When Pt₂FeMn [Pmmm, orthorhombic] (+1.6% uniaxial strain along [010], other dimensions held) is calculated with GGA-PBE, the DOS near EF (about ±0.4 eV) is 0.647 states/eV per atom, the max. atomic spin moment ms is 3.614 μ_B, the elastic strain energy is 2.516 meV/atom and the axial stress under uniaxial loading (tensile positive) is 4.357 GPa.
We ran r2SCAN+rVV10 on Mg5HgO6 [Cmmm] (at 5 GPa) and found that its DOS near EF (about ±0.4 eV) is 0.015 states/eV per atom.